crystal & symmetry & case & method & result \\
\hline
Ba3Si6O9N4 & P3 & (10-10) surface & r2SCAN & surface energy 1.36 J/m² \\
Y$_{2}$O$_{2}$Te & I4/mmm & - & r²SCAN+rVV10 & calculated band gap 1.43 eV \\
MgHgZn$_{2}$Se$_{4}$ & I-42m & Cl$_\text{i}$ center & the study of a defect (r²SCAN+rVV10, against HSE06's band edges) & defect's formation energy in mid-gap, under the growth that favours it 2.13 eV; interstitial's formation energy in mid-gap, from its element 0.23 eV \\
Fe$_{4}$Pd & Fmmm & (010) facet & r2SCAN & work function 4.66 eV \\
Fe$_{64}$RhSi$_{63}$ & Pm-3m & - & r2SCAN & density 6.94 g/cm³; energy above competing phases 27 meV/atom; cohesive energy 4.93 eV/atom; states at Fermi level 0.14 per eV per atom \\
monoclinic double perovskite Sr$_{2}$MnTeO$_{6}$ & - & - & r2SCAN & energy of formation -2.33 eV per atom \\
Mg$_{3}$Rh$_{3}$Ga & Cmmm & (010) facet & LDA & surface energy 1.62 J/m² \\
BaMn(PO$_{4}$)F$_{2}$ & P2$_{1}$/c & - & r²SCAN+U & density 4.56 g/cm³; energy above competing phases -32 meV/atom \\